{"compound": "TaAu2", "space_group": "I4/mmm, #139", "system": "constrained to the HfAu2 lattice", "method": "r²SCAN", "⟨dNN⟩ [Å]": 2.892, "average distance from the Ta site to its 10 nearest neighbors [Å]": 2.905}